When a T-phase (P42/nmc) ZrO2 (100) film with 8 layers of metal ions and vacuum on both sides (Miller indices referred to a 3.6 × 3.6 × 5.2 Å cell, 5 H2O adsorbed per 37 Å² surface cell on each side) is calculated with LDA on r2SCAN+rVV10 geometries (remark: not checked against measurements; some molecules are loosely bound and turn easily; sensitive to the arrangement of H), the vacuum-level difference ΔE_vac between the two sides (absolute value) is 0.01 eV.

When a substrate-free TiO2 film (tetragonal rutile, P42/mnm) with (100) orientation and 6 layers of cations (cell: 2×2, cell area: 54 Å², NH3 uptake: 3 per face per cell) is calculated with LDA on r2SCAN+rVV10 geometries (remark: not checked against measurements; sensitive to the arrangement of H), the vacuum-level difference ΔE_vac between the two sides (absolute value) is 0.01 eV.